First-principles data

Task: estimate the r2SCAN result for the Zr_Sc defect (site 2 of 3) in scandium indium aluminum nitride (Sc3InAl2N6) (space group No. 6) (1 in 6).
Answer: cell length a 5.389 Å, length of lattice vector b 3.106 Å, c lattice constant 7.640 Å, mean dopant-site bond length (CN = 6) 2.242 Å and lattice volume change on a per-atom basis 0.795 %

Task: estimate the r2SCAN result for Co substituting for Mn in TiMnRuAl (space group F-43m) (1 in 8) (remark: doubtful).
Answer: cell length a 6.055 Å, mean dopant-site bond length (CN = 8) 2.571 Å and lattice volume change on a per-atom basis -2.523 %